First-principles data

According to SevenNet-0 (machine-learned potential), Ti3Co2NiSi3 (Cm) has an incompressibility of 160 GPa.
According to MACE-MPA-0 (machine-learned potential), Zn2GaPN4 (I-4) has an isotropic shear modulus μ (Hill approximation) of 87.89 GPa, an E_Hill of 222.7 GPa, an elastic tensor component C11 of 243.8 GPa, an elastic tensor component C12 of 122.0 GPa, an elastic tensor component C13 of 129.7 GPa and an elastic tensor component C33 of 192.6 GPa.